Crystal & Space group & System & Functional & Calculated minimum direct energy gap [eV] \\
\hline
rhombohedral Ba2SrTa2O8 & R-3m, rhombohedral & - & r²SCAN & 5.059 \\
C6H6Se4 & P21 & at 1 GPa & r2SCAN+D3(BJ) & 0.881 \\